1. oxygen vacancy in amorphous In–Ga–O (In:Ga = 2:1), independent structural model 8 with 180 atoms: HISS + transition-state theory with r2SCAN prefactors (remark: a learned potential made the glass; not checked against measurements; the highest saddle's energy is only estimated) activation energy of the defect's diffusivity (charge +2, 100 to 400 °C) 1.54 eV, log10 of the diffusivity's Arrhenius prefactor in cm²/s (charge +2, 100 to 400 °C) -0.9